Calculated properties

- interstitial Si near the interface of SiO2 on Si(001) (model 3), 2.3 Å into the amorphous SiO2 from interface 1, bonded to 2 O + 2 Si at charge +2, bonded to 3 Si at charge -2: HSE06 (remark: one site in one model; one charge is only metastable; its depth differs with its charge; this method missed its lab check; includes rebonding) vertical CTL (-2 → -1) referenced to the Si VBM 0.90 eV, E_relax after vertical transition (-2 → -1) 1.37 eV, mass-weighted structural difference between the equilibrium geometries in charge states -1 and -2 10.3 amu^½ Å
- Si(110), with one H on each top Si atom, O atom (bonded to 2 Si of the surface) of reacted N2O (split into N2 (with no bond to the surface) and O (on Si)), coverage 0.80 per nm²: r2SCAN on r2SCAN+rVV10 geometries (remark: other products may be lower) Q_Bader of O (ground state) -1.64 e, Bader charge of O with the core hole (hole charge included) -0.96 e, core-hole-induced increase in the adsorbate's Bader electron count (overestimates CT) 0.31
- F-modified MgO(100) (O → 2 F, 0.7 per nm²), initially bare, recoil ejection of MgF2 from the surface, Mg at z_top − 1.41 Å (z_top = highest atom), MgF2 kicked as one unit along the outward normal with its shared ligands, bonded to the surface via 4 Mg-O and 5 F-Mg, A = 1.41 nm², T = 0 K, 11.7 eV recoil, single trajectory: r2SCAN molecular dynamics potential energy gain after 8.86 fs 1.11 eV, potential energy gain after 18.44 fs 2.82 eV, potential energy gain after 28.82 fs 4.35 eV, potential energy gain after 41.1 fs 5.80 eV, potential energy gain after 57.71 fs 6.62 eV, potential energy gain after 78.86 fs 8.00 eV
- bare amorphous Al2O3, O atom (bonded to C, and to Al of the surface) of intact adsorbed acetylacetone (enol), coverage 0.90 per nm²: r2SCAN ΔSCF on r2SCAN+rVV10 geometries (remark: not checked against measurements; one small patch, and a learned potential made the glass; at best metastable, as a reacted form is lower) core-level shift (CLS) of O 1s with respect to O bound to C in the free acetylacetone molecule 0.21 eV, initial-state part of the O 1s shift (relative to O bonded to C in gaseous Hacac) 0.68 eV, O 1s final-state (relaxation) shift relative to O bonded to C in gas-phase acacH -0.47 eV
- clean bixbyite In2O3(111) surface, F atom (in F5W; bonded to W; F-W 1.83 Å; one of 2 alike) of reacted WF6 (split into F5W (on In and O) and F (on In)), at a coverage of 0.56/nm²: PBEsol ΔSCF on r2SCAN+rVV10 geometries (remark: its lab check passed, but had no case like this; other products may be lower; less sure, as electrons probably drifted into a level that the hole pulls down) BE(F 1s) relative to E_vac of the surface prior to adsorption (single-line experimental calibration) 691.51 eV
- In at the Σ7 (321)[-111] symmetric tilt grain boundary in fcc Cu, substituting for Cu 2.1 Å from the boundary plane, one solute atom per 0.96 nm²: r2SCAN (remark: this method missed its lab check) ΔE_seg (bulk Cu substitutional reference, negative = exothermic segregation) -0.34 eV
- Hf0.5Zr0.5O2:Sr (Pca2₁, 3.12% cation-site substitution, 1.56% of O sites vacant for charge balance), (111) layer under equibiaxial strain of -3%, one Zr16Hf15SrO63 special quasi-random cell, domain-wall-free polarization reversal through the tetragonal phase: HSE06 on r2SCAN+rVV10 geometries (remark: the tetragonal structure is distorted) theoretical VBM–CBM gap (at the transition state) 5.21 eV
- interstitially incorporated Rh in amorphous TiO2, charge state q = +2, lowest-energy site per supercell, averaged over supercells: r2SCAN (remark: this method missed its lab check; a learned potential made the glass) distance between Rh and the closest atom 1.99 Å